alpha-TeO2, bismuth-on-tellurium substitution (Bi_{Te}) by HSE06 (remark: this charge state isn't settled) => distance from the Bi atom to its nearest neighbour, O (charge +2) 2.29 Å, displacement of the Bi atom from the lattice site (charge +2) 0.91 Å, distance from the Bi atom to its nearest neighbour, O (charge +1) 2.12 Å, displacement of the Bi atom from the lattice site (charge +1) 0.47 Å, distance from the Bi atom to its nearest neighbour, O (charge -1) 2.11 Å, displacement of the Bi atom from the lattice site (charge -1) 0.23 Å
hafnon (HfSiO4), bismuth-on-silicon substitution (Bi_{Si}) by HSE06 => distance from the Bi atom to its nearest neighbour, O (charge -3) 2.16 Å, displacement of the Bi atom from the lattice site (charge -3) 0.79 Å, distance from the Bi atom to its nearest neighbour, O (charge -4) 2.26 Å, displacement of the Bi atom from the lattice site (charge -4) 0.85 Å, distance from the Bi atom to its nearest neighbour, O (charge -5) 2.37 Å, displacement of the Bi atom from the lattice site (charge -5) 1.03 Å